{"compound": "cubic CrMo2W (110) surface", "space_group": "No. 216", "system": "8.7 Å thick layer", "method": "PBEsol+DMFT", "largest long-lived d-shell local moment in the paramagnetic state [μ_B]": 1.094, "largest instantaneous d-electron local moment [μ_B]": 2.411, "effective mass enhancement": 1.434}
{"compound": "tetragonal C3Ta2W (001) surface", "space_group": "No. 139", "system": "19.8 Å thick layer", "method": "DFT-HSE06", "calculated bandgap energy [eV]": 0.0}